Simulation summary

r2SCAN predicts that a (11-20) slab of WC-type niobium nitride (14.8 Å slab) has a calculated bandgap of 0.00 eV. When bulk NbN (phase not stated) is measured, the band gap is 0 eV (a metal, no gap).

WC predicts that a (001) film of Hg (about 8 Å thick, with In for the outermost Hg) has a calculated bandgap of 0.00 eV.